Simulation summary

- hexagonal Th$_5$Ge$_3$ [P6$_3$/mcm, No. 193]: r²SCAN average volume per atom 27.8 A^3/atom
- cubic AuCd$_3$ [Pm$\bar{3}$m, No. 221]: r²SCAN lowest principal value of ρ$_e$-ph at 300 K from the r2SCAN functional 7.05 micro-ohm cm, ρ$_{max}$/ρ$_{min}$ over crystal directions in r2SCAN 1, phonon contribution to the resistivity at 77 K (Ziman formula, r2SCAN meta-GGA) 1.62 micro-ohm cm, temperature coefficient of resistivity (TCR) due to electron-phonon scattering at 300 K, calculated with r2SCAN 0.34 % per K, τ$_{Drude}$ (300 K, r2SCAN) 8.6 fs, intraband plasma energy at the r2SCAN level 8.97 eV
- orthorhombic La$_2$MgCu$_2$ [Cmmm, No. 65]: r²SCAN ρ(300 K) for 8 nm × 8 nm wire from r2SCAN 62.5 micro-ohm cm
- tetragonal ThGeS [P4/nmm, No. 129]: r²SCAN+rVV10 crystal density 8.33 g/cc, energy relative to the most stable decomposition products 14 meV per atom, cohesive energy 6.10 eV/atom, density of states at the Fermi level 0.25 per eV per atom; vs experimental value: density = 8.46 g/cm³ (tetragonal, powder, X-ray density)
- beta-ZrNI: r²SCAN+rVV10 ratio of coherence conductivity κ$_c$ to total lattice thermal conductivity κ$_L$ at 300 K (BTE with the r2SCAN functional) 1 %, r2SCAN+vdW average phonon linewidth-to-frequency ratio at 300 K 1.3 %, Λ at κ$_{cum}$/κ$_L$ = 0.5 (r2SCAN phonon BTE, 300 K) 70.7 nm, four-phonon contribution to the total scattering rate of heat-carrying phonons at 300 K (BTE, r2SCAN) 5 %
- rhombohedral Zr$_3$Ta$_2$C$_5$ [R$\bar{3}$m, No. 166]: r²SCAN crystal density 9.47 g/cc, energy relative to the most stable decomposition products 6 meV per atom, cohesive energy 8.02 eV/atom, density of states at the Fermi level 0.24 per eV per atom
- SrAg2Sn2Te4 [R-3m]: r²SCAN+rVV10 static dielectric constant κ 60.7
- CH2N2 [Fdd2]: GGA-PBEsol average volume per atom 5.4 A^3/atom
- rhombohedral PtCdIn [R$\bar{3}$m, No. 166]: GGA-PBE heat of formation -0.36 eV/atom
- hexagonal YMgIn [P$\bar{6}$2m, No. 189]: phonons alone in PBEsol, at 300 K electron λ$_{mfp}$(300 K) 21.6 nm
- tetragonal PdIn$_2$ [I4/mcm, No. 140]: r²SCAN+rVV10 spin polarization P of the electric current (P < 0 for minority spin) 0.0 %, rms Fermi velocity 9.48 10⁵ m/s, minimum plasma frequency over all directions 5.86 eV, resistivity–mean free path product 11.3 10⁻¹⁶ Ω m², resistivity–mean free path product along the most favorable axis 10.6 10⁻¹⁶ Ω m², highest ρλ among the transport axes 13.0 10⁻¹⁶ Ω m²
- orthorhombic NaYSiO$_4$ [Pnma, No. 62]: r²SCAN heat of formation -3.22 eV/atom
- hexagonal HfTi$_4$Ta [P6/mmm, No. 191]: PBEsol, at 300 K with vibrations atomic volume at 300 K with phonon contributions (PBEsol) 17.70 A^3/atom
- monoclinic Rb$_3$(NO$_2$)I$_2$ [C2, No. 5]: DD-r²SCANH with spin-orbit coupling calculated bandgap 6.27 eV
- tetragonal NaPdH$_2$ [P4/mmm, No. 123]: r²SCAN energy relative to the most stable decomposition products -10 meV per atom, density of states at the Fermi level 0.13 per eV per atom
- monoclinic YTiNbO$_6$ [P2$_1$/c, No. 14]: DFT-LDA average volume per atom 11.2 A^3/atom